- PH3/MgO(001) (Zn site, ε = +1%): PBE-D3 adsorbate–site distance 2.70 Å, VL shift -0.41 eV
- N2 bound to the (001) face of NaF strained by −3%: PBE-D3 adsorbate–site distance 2.79 Å, VL shift -0.019 eV
- H2O bound to the (001) face of MgO strained by +0.5%: PBE-D3 adsorbate–site distance 2.23 Å, VL shift 0.18 eV
- CH4/MgO(001) (Ca site, ε = +2%): PBE-D3 adsorbate–site distance 3.03 Å, VL shift -0.19 eV
- C2H4 on the Ca site of Ca-doped MgO(001): PBE-D3 adsorbate–site distance 3.05 Å, VL shift -0.25 eV